{"compound": "B-Lu co-doped wurtzite AlN with 4.17% B and 4.17% Lu on the cation sites", "system": "zero pressure, single Al44B2Lu2N48 SQS realization, lowest switching path found with all atoms free to move independently, 48 f.u.", "method": "r2SCAN+rVV10", "remark": "not checked against measurements", "barrier height for polarization switching [meV per formula unit]": 80.5}
{"compound": "polar o-HfO2 with 12.5% of the cations replaced by Al and 3.12% of the O sites left vacant as compensation", "system": "biaxially strained (-2%) (001) film, single Hf28Al4O62 SQS, coherent polarization reversal, O-crossing path through Pbcm (cation planes traversed)", "method": "DFT (LDA)", "remark": "not checked against measurements; a more distorted form of the stress-free polar phase is lower", "barrier height for polarization switching [meV per formula unit]": 143.9, "E_reversed − E_initial (dopants fixed in place) [meV per formula unit]": 9.5, "spontaneous polarization Ps (half the switched charge along c) [μC/cm²]": 82.3}
{"compound": "wurtzite GaN with Be on 16.7% of the cation sites and Hf on 16.7% of the cation sites", "system": "stress-free, one quasi-random Ga32Be8Hf8N48 cell, uniform polarization reversal through the layered hexagonal structure", "method": "r2SCAN+rVV10", "remark": "not checked against measurements", "barrier height for polarization switching [meV per formula unit]": 295.5, "E_reversed − E_initial (dopants fixed in place) [meV per formula unit]": -0.9, "spontaneous polarization Ps (half the switched charge along c) [μC/cm²]": 125.0}
{"compound": "Ga-Y co-doped wurtzite AlN with 12.5% Ga and 12.5% Y on the cation sites", "system": "zero pressure, single Al36Ga6Y6N48 SQS realization, lowest switching path found with all atoms free to move independently, 48 f.u.", "method": "HSE06 on r2SCAN+rVV10 geometries", "remark": "not checked against measurements", "barrier height for polarization switching [meV per formula unit]": 65.4}
{"compound": "polar orthorhombic (Pca21) Hf0.75Zr0.25O2 with Si on 6.25% of the cation sites", "system": "stress-free, one quasi-random Hf23Zr7Si2O64 cell, uniform polarization reversal through the tetragonal structure", "method": "DFT-r2SCAN", "remark": "not checked against measurements; the tetragonal structure is distorted", "barrier height for polarization switching [meV per formula unit]": 17.4, "E_reversed − E_initial (dopants fixed in place) [meV per formula unit]": -0.1, "spontaneous polarization Ps (half the switched charge along c) [μC/cm²]": 38.7}
{"compound": "polar o-HfO2 with 3.12% of the cations replaced by Be and 1.56% of the O sites left vacant as compensation", "system": "biaxially strained (-2%) (001) film, single Hf31BeO63 SQS, coherent polarization reversal, O-crossing path through Pbcm (cation planes traversed)", "method": "HSE06 on r2SCAN+rVV10 geometries", "remark": "not checked against measurements", "barrier height for polarization switching [meV per formula unit]": 167.7}